Computed values

Calculations on Li2BeSiTe4 (space group I-4) with PET-OMat-S (machine-learned potential) yield a frequency of the lowest Γ-point optical mode (negative values denote imaginary frequencies) of 51.03 1/cm.
With SOGGA, we obtain for ZnIn2GeN4 (space group I-42m) a frequency of the lowest Γ-point optical mode (negative values denote imaginary frequencies) of 136.0 1/cm.
With rVV10, we obtain for LiAg$_{3}$ (space group No. 221) (keeping the PtAg$_{3}$ lattice) a frequency of the lowest Γ-point optical mode (negative values denote imaginary frequencies) of 95.78 1/cm.
Calculations on In3Ga3AlSb7 (space group R3m) with r²SCAN yield a frequency of the lowest Γ-point optical mode (negative values denote imaginary frequencies) of 22.99 1/cm.
With r²SCAN, we obtain for CsNaSn$_{2}$O$_{3}$ (space group No. 5) a frequency of the lowest Γ-point optical mode (negative values denote imaginary frequencies) of 39.66 1/cm, an average high-frequency dielectric constant of 3.870 and an orientationally averaged refractive index in the long-wavelength limit of 1.967.
Calculations on KNaCdTe$_{2}$ (space group No. 119) with DFT-LDA yield a frequency of the lowest Γ-point optical mode (negative values denote imaginary frequencies) of 64.63 1/cm.
With SevenNet-0 (machine-learned potential), we obtain for LuHfNbO$_{6}$ (space group No. 163) a frequency of the lowest Γ-point optical mode (negative values denote imaginary frequencies) of 51.00 1/cm.
Calculations on Rb$_{2}$ThCl$_{4}$IBr (space group No. 8) (keeping the Cs$_{2}$ThCl$_{4}$IBr lattice) with GGA-PBEsol yield a frequency of the lowest Γ-point optical mode (negative values denote imaginary frequencies) of 14.33 1/cm.